First-principles data

Calculations on one added water molecule (whole or as two hydroxyls) in amorphous In-Zn oxide (In:Zn = 2:1) (Fermi level at the conduction band minimum, against water vapour) with DD-PBE0 (remark: a learned potential made the glass; not checked against measurements, and a related check on crystals missed; without dispersion) yield a standard deviation over sites beside voids of the formation energy (charge 0, as two hydroxyls) of 0.52 eV and a standard deviation over sites beside voids of the formation energy (charge 0, as a whole molecule) of 0.31 eV.